DFT results

Compound, Case, Method, Remark, Result
m-HfO₂ (P21/c), "polar-phase (111) in-plane lattice, ε∥ = +3%, this phase in its lowest-energy epitaxial orientation", r2SCAN+rVV10, not checked against measurements, "orientationally averaged static dielectric constant, clamped cell 18.6; static κ normal to the film at fixed strain, with the long axis about 55° and the 2-fold axis about 55° off the film normal and the normal in the obtuse angle 18.9; average high-frequency dielectric constant ε∞ 4.69; minimum principal value of the static relative permittivity tensor at fixed strain 15.1; middle eigenvalue of the static dielectric tensor at fixed strain 19.4; maximum principal value of the clamped static dielectric tensor (constant strain) 21.1"
monoclinic (P21/c) Hf0.5Zr0.5O2 with Sn on 6.25% of the cation sites, "clamped to the polar phase's (001) plane at -2% biaxial strain, in its own lowest orientation, one quasi-random Hf15Zr15Sn2O64 cell", DFT (LDA), not checked against measurements, "orientationally averaged static dielectric constant, clamped cell 17.5; static permittivity normal to the film at fixed strain, with its long axis along the film's normal and its twofold axis in the film's plane 15.0; average high-frequency dielectric constant ε∞ 5.16; minimum principal value of the static relative permittivity tensor at fixed strain 14.7; middle eigenvalue of the static dielectric tensor at fixed strain 18.3; maximum principal value of the clamped static dielectric tensor (constant strain) 19.6"
tetragonal polymorph of HfO₂ (P42/nmc) with 3.12% of its cation sites taken by In and 3.12% by Nb, "fully relaxed Hf₃₀InNbO₆₄ supercell, one special quasi-random structure", DFT-r2SCAN, "the same calculation in r2SCAN+rVV10 missed its lab check; the tetragonal cell is distorted, and is tetragonal only on average; functionals disagree widely", "orientationally averaged static dielectric constant, clamped cell 59.1; minimum principal value of the static relative permittivity tensor at fixed strain 17.5; middle eigenvalue of the static dielectric tensor at fixed strain 70.3; maximum principal value of the clamped static dielectric tensor (constant strain) 89.4"
"strontium-doped ZrO₂ in the polar Pca2_1 phase, Sr on 3.12% of cation sites with compensating V_O on 1.56% of O sites", "(001) layer biaxially strained by +1%, one Zr₃₁SrO₆₃ quasirandom cell, no configurational averaging", DFT-r2SCAN, not checked against measurements, "orientationally averaged static dielectric constant, clamped cell 27.4; εzz^S (static, z along the film normal) 29.6; average high-frequency dielectric constant ε∞ 4.96; εaa(0) at fixed strain, a being the long axis 22.8; clamped static relative permittivity along b 29.7; ε33^S (static, polar axis c) 29.6"
"Al,F-codoped polar orthorhombic ZrO₂ (Pca2₁) with Al on 3.12% of cation sites and F on 1.56% of anion sites", "fully relaxed Zr₃₁AlO₆₃F supercell, one special quasi-random structure", DFT-PBEsol, -, "orientationally averaged static dielectric constant, clamped cell 26.1; εaa(0) at fixed strain, a being the long axis 21.9; clamped static relative permittivity along b 28.4; ε33^S (static, polar axis c) 27.9"
"(Lu, Ta) co-doped monoclinic HfO₂ (P21/c) with 6.25% Lu and 6.25% Ta on the cation sites", "fully relaxed Hf₂₈Lu₂Ta₂O₆₄ supercell, one special quasi-random structure", DFT-PBEsol, -, "orientationally averaged static dielectric constant, clamped cell 18.7; minimum principal value of the static relative permittivity tensor at fixed strain 15.2; middle eigenvalue of the static dielectric tensor at fixed strain 19.4; maximum principal value of the clamped static dielectric tensor (constant strain) 21.4"
polar Pca2₁ phase of HfO₂ with 6.25 cat.% Lu and 6.25 cat.% Nb, "fully relaxed Hf₂₈Lu₂Nb₂O₆₄ supercell, one special quasi-random structure", DFT-HSE06, -, "orientationally averaged static dielectric constant, clamped cell 21.9; εaa(0) at fixed strain, a being the long axis 19.2; clamped static relative permittivity along b 24.0; ε33^S (static, polar axis c) 22.6"
monoclinic (P21/c) HfO2 with uncompensated vacancies on 1.56% of the O sites, "clamped to the polar phase's (111) plane at 0% biaxial strain, in its own lowest orientation, Hf32O63 cell", DFT (LDA), not checked against measurements; the monoclinic phase is strongly distorted, "orientationally averaged static dielectric constant, clamped cell 22.1; εr,⊥ (static, clamped), long axis ~55° and twofold axis ~55° to the film's normal, normal within its acute angle 19.4; average high-frequency dielectric constant ε∞ 5.14; minimum principal value of the static relative permittivity tensor at fixed strain 15.2; middle eigenvalue of the static dielectric tensor at fixed strain 21.0; maximum principal value of the clamped static dielectric tensor (constant strain) 30.2"
"P21/c ZrO₂ with 6.25% of the cations replaced by Y, charge-balanced by O vacancies at 1.56% site concentration", "epitaxially strained to the (001) plane of the polar phase at -3% biaxial strain, in its own lowest-energy orientation, single Zr₃₀Y₂O₆₃ SQS", r2SCAN+rVV10, not checked against measurements, "orientationally averaged static dielectric constant, clamped cell 18.5; static permittivity normal to the film at fixed strain, with its long axis along the film's normal and its twofold axis in the film's plane 16.1; average high-frequency dielectric constant ε∞ 4.80; minimum principal value of the static relative permittivity tensor at fixed strain 15.9; middle eigenvalue of the static dielectric tensor at fixed strain 19.1; maximum principal value of the clamped static dielectric tensor (constant strain) 20.5"
"monoclinic (P21/c) ZrO2 with La on 12.5% of the cation sites, Ce on 6.25% of the cation sites and compensating vacancies on 3.12% of the O sites", "stress-free, one quasi-random Zr26La4Ce2O62 cell", r2SCAN+rVV10, -, "orientationally averaged static dielectric constant, clamped cell 22.1; minimum principal value of the static relative permittivity tensor at fixed strain 19.0; middle eigenvalue of the static dielectric tensor at fixed strain 22.5; maximum principal value of the clamped static dielectric tensor (constant strain) 24.7"
anatase TiO2 with 1 Sn for Ti in 8 formula units, "(001) film at +2% biaxial strain, space group P2, the ideal anatase cell's axes a ≤ b, single domain at 0 K and fixed strain", DFT-PBEsol, "the same calculation in r2SCAN+rVV10 missed its lab check; functionals disagree on whether it's polar; the cell is polar, so this may be a frozen ferroelectric's response", ⟨εs⟩ 91.0; static dielectric constant εs normal to the film plane 29.5; static relative permittivity along the a axis 122; static dielectric constant along b 122; static εr along c 29.6
m-Hf₀.₅Zr₀.₅O₂ (P21/c), "epitaxially strained to the (101) plane of the polar phase at +3% biaxial strain, in its own lowest-energy orientation, single Hf₁₆Zr₁₆O₆₄ SQS", DFT-PBEsol, not checked against measurements, "orientationally averaged static dielectric constant, clamped cell 19.6; static permittivity normal to the film (at fixed strain, with its long axis at about 45° to the film's normal, its twofold axis in the film's plane and the normal within its obtuse angle) 20.9; average high-frequency dielectric constant ε∞ 5.26; minimum principal value of the static relative permittivity tensor at fixed strain 16.3; middle eigenvalue of the static dielectric tensor at fixed strain 20.1; maximum principal value of the clamped static dielectric tensor (constant strain) 22.4"
tetragonal (P42/nmc) ZrO2 with Ga on 12.5% of the cation sites and F on 6.25% of the anion sites, "stress-free, one quasi-random Zr28Ga4O60F4 cell", DFT-r2SCAN, "the same calculation in r2SCAN+rVV10 missed its lab check; the tetragonal cell is distorted, and is tetragonal only on average", "orientationally averaged static dielectric constant, clamped cell 33.3; minimum principal value of the static relative permittivity tensor at fixed strain 18.3; middle eigenvalue of the static dielectric tensor at fixed strain 40.3; maximum principal value of the clamped static dielectric tensor (constant strain) 41.4"
"(La, Ta) co-doped monoclinic ZrO₂ (P21/c) with 6.25% La and 6.25% Ta on the cation sites", "epitaxially strained to the (001) plane of the polar phase at +2% biaxial strain, in its own lowest-energy orientation, single Zr₂₈La₂Ta₂O₆₄ SQS", DFT-r2SCAN, not checked against measurements, "orientationally averaged static dielectric constant, clamped cell 22.3; clamped out-of-plane static permittivity, with the long and twofold axes both in the film plane 25.8; average high-frequency dielectric constant ε∞ 4.85; minimum principal value of the static relative permittivity tensor at fixed strain 18.0; middle eigenvalue of the static dielectric tensor at fixed strain 22.4; maximum principal value of the clamped static dielectric tensor (constant strain) 26.6"
perovskite SrTiO3 with 1 Zr for Ti in 4 formula units, "(001) film clamped to the lattice of SrRuO3, space group P1, pseudocubic axes a ≤ b, single domain at 0 K and fixed strain", DFT (LDA), "the same calculation in r2SCAN+rVV10 missed its lab check; functionals give different space groups; for one orientation of the dopants; the cell is polar, so this may be a frozen ferroelectric's response; omits the quantum motion that keeps real SrTiO3 non-polar", ⟨εs⟩ 156; static dielectric constant εs normal to the film plane 45.4; static relative permittivity along the a axis 211; static dielectric constant along b 212; static εr along c 45.4
lanthanum-doped tetragonal ZrO₂ (space group P42/nmc) with La on 12.5% of its cation sites and compensating vacancies on 3.12% of its O sites, "epitaxially strained to the (111) plane of the polar phase at +2% biaxial strain, in its own lowest-energy orientation, single Zr₂₈La₄O₆₂ SQS", DFT-PBEsol, "the same calculation in r2SCAN+rVV10 missed its lab check; the tetragonal cell is distorted, and is tetragonal only on average", "orientationally averaged static dielectric constant, clamped cell 29.4; static permittivity normal to the film at fixed strain, with its fourfold axis at about 55° to the film's normal 26.2; minimum principal value of the static relative permittivity tensor at fixed strain 23.4; middle eigenvalue of the static dielectric tensor at fixed strain 30.9; maximum principal value of the clamped static dielectric tensor (constant strain) 33.9"